DFT results

Within HSE06, the (150) surface of InAsSe3 (Cmc21) (ending in Se over AsSe, from the bulk band edges) is found to have an ionization energy of 5.7 eV.

The (110) facet of ordered Mg$_{0.25}$Hg$_{0.75}$Te (Pmn2$_1$) (top layer HgTe, then HgTe, HgTe and MgTe, from the bulk band edges) was studied in HSE06, where its ionization energy equals 5.5 eV.